With TASK on r2SCAN+rVV10 geometries, we obtain for a metal-ferroelectric-metal stack of (111)-oriented Pca2_1 Hf0.5Zr0.5O2 and Rh(111) electrodes at zero bias (6 cation planes thick, ordered alloy, fcc Rh strained to fit the film, abrupt single-domain model, polarization counted from cubic fluorite, with 1/2 F added for each outermost cation at its top interface, polarized toward the top interface) (remark: not checked against measurements; rough, as the potential in the film isn't linear; the film became distorted at an interface) an out-of-plane electric field E_z inside the film (negative if antiparallel to P) of 1.9 MV/cm.
With PBEsol on r2SCAN+rVV10 geometries, we obtain for a shorted capacitor of tetragonal (P4mm) PbZr0.5Ti0.5O3 (001) between Cr(001) electrodes (16 cation planes thick, ending in (Zr,Ti)O2 below and PbO above, ordered alloy, bcc Cr strained to fit the film, abrupt single-domain model, polarized toward the top interface) (remark: not checked against measurements; sensitive to spin; a band edge may be pinned at the Fermi level) an out-of-plane electric field E_z inside the film (negative if antiparallel to P) of -0.4 MV/cm.
With LDA on r2SCAN+rVV10 geometries, we obtain for a short-circuited SrRuO3/PbTiO3/SrRuO3 (001) capacitor with a tetragonal P4mm film and SrO-terminated electrodes (17 cation planes thick, ending in TiO2, cubic perovskite SrRuO3 strained to fit the film, abrupt single-domain model, with Nb in place of all the outermost cations at its top interface, polarized away from the top interface, reached by spontaneous reversal from the opposite polarity) (remark: not checked against measurements; sensitive to the k-mesh; carriers spilled into the film in r2SCAN+rVV10, so barriers and fields reflect a pinned band edge, not the interface) an out-of-plane electric field E_z inside the film (negative if antiparallel to P) of -1.6 MV/cm.
Calculations on a parallel-plate capacitor of wurtzite-type AlN(0001) with both Pd(001) plates grounded (8 cation layers thick, fcc Pd strained to match the film, abrupt interfaces, single domain) with PBEsol on r2SCAN+rVV10 geometries (remark: not checked against measurements) yield an out-of-plane electric field E_z inside the film (negative if antiparallel to P) of -2.6 MV/cm.
With TASK on r2SCAN+rVV10 geometries, we obtain for a parallel-plate capacitor of wurtzite-type Al0.67Sc0.33N(0001) with both Mo(110) plates grounded (8 cation planes thick, ordered alloy with zigzag chains of the rarer cation, bcc Mo strained to fit the film, single domain, with Ti in place of the metal of the electrode's first plane at its top interface, polarized toward the top interface) (remark: not checked against measurements; an interface reacted) an out-of-plane electric field E_z inside the film (negative if antiparallel to P) of -1.5 MV/cm.
Calculations on a shorted capacitor of polar (Pca21) Hf0.5Zr0.5O2 (001) between O-ended RuO2(100) electrodes (8 cation planes thick, ordered alloy, rutile RuO2 strained to fit the film, abrupt single-domain model, polarization counted from cubic fluorite, with 1/2 N added for each outermost cation at its top interface, polarized away from the top interface) with TASK on r2SCAN+rVV10 geometries (remark: not checked against measurements; sensitive to spin) yield an out-of-plane electric field E_z inside the film (negative if antiparallel to P) of -8.2 MV/cm.
Calculations on a wurtzite AlN(0001) film sandwiched between Ti-terminated TiN(111) electrodes under short-circuit conditions (8 cation planes thick, rock-salt TiN strained to fit the film, abrupt single-domain model, with 1/3 N added for each outermost cation at its top interface, polarized toward the top interface) with LDA on r2SCAN+rVV10 geometries (remark: not checked against measurements) yield an out-of-plane electric field E_z inside the film (negative if antiparallel to P) of 4.5 MV/cm.
With PBEsol on r2SCAN+rVV10 geometries, we obtain for a parallel-plate capacitor of wurtzite-type Al0.67Sc0.33N(0001) with both Pt(111) plates grounded (thickness 8 cation planes, zigzag-ordered alloy, fcc Pt electrode strained to the film, abrupt single-domain model, top-interface electrode layer adjacent to the film made entirely of W, polarization oriented toward the top interface) (remark: not checked against measurements; an electrode reconstructed) an out-of-plane electric field E_z inside the film (negative if antiparallel to P) of -1.4 MV/cm.
With PBEsol on r2SCAN+rVV10 geometries, we obtain for an MFM capacitor at V = 0 (film: Pca21 Hf0.5Zr0.5O2 (001), both electrodes: W (110)) (8 cation planes thick, ordered alloy, bcc W strained to fit the film, abrupt single-domain model, polarization counted from cubic fluorite, with Hf in place of all the outermost cations at its top interface, polarized toward the top interface) (remark: not checked against measurements) an out-of-plane electric field E_z inside the film (negative if antiparallel to P) of 2.3 MV/cm.
Calculations on a wurtzite Al0.67Sc0.33N(0001) film sandwiched between Ti-terminated TiN(111) electrodes under short-circuit conditions (8 cation planes thick, ordered alloy with zigzag chains of the rarer cation, rock-salt TiN strained to fit the film, abrupt single-domain model, with Hf in place of all the outermost cations at its top interface, polarized toward the top interface) with r2SCAN+rVV10 (remark: not checked against measurements; the electrode is strained by up to 5.6%) yield an out-of-plane electric field E_z inside the film (negative if antiparallel to P) of 2.2 MV/cm.
With LDA on r2SCAN+rVV10 geometries, we obtain for an MFM capacitor at V = 0 (film: Pca21 Hf0.5Zr0.5O2 (001), both electrodes: Mo (110)) (single-domain ordered alloy film of 8 cation planes at a biaxial strain of -1%, atomically sharp contacts to bcc molybdenum strained to match it, polarization with respect to the cubic fluorite phase) (remark: not checked against measurements) an out-of-plane electric field E_z inside the film (negative if antiparallel to P) of 1.0 MV/cm.
With LDA on r2SCAN+rVV10 geometries, we obtain for a shorted metal-ferroelectric-metal structure of Pca2_1 Hf0.5Zr0.5O2(001) with O-terminated IrO2(100) as top and bottom electrodes (8 cation planes thick, ordered alloy, rutile IrO2 strained to fit the film, abrupt single-domain model, polarization counted from cubic fluorite, with 1/2 N added for each outermost cation at its top interface, polarized toward the top interface) (remark: not checked against measurements) an out-of-plane electric field E_z inside the film (negative if antiparallel to P) of -4.1 MV/cm.